PBEsol predicts that PuSbTe in P4/nmm has a volume of 26.7 Å³/atom.